Computed values

r²SCAN predicts that Cu₃Ga in P6₃/mmc has an adsorption energy of H2O by r2SCAN of -0.35 eV, an adsorption energy of NH3 by r2SCAN of -0.61 eV and an adsorption energy of H2O less that of NH3 by r2SCAN of 0.262 eV.

r²SCAN gives ScZr₂Ni(010) surface in Cmcm an adsorption energy of H2O by r2SCAN of -0.93 eV, an adsorption energy of NH3 by r2SCAN of -1.08 eV and an adsorption energy of H2O less that of NH3 by r2SCAN of 0.146 eV.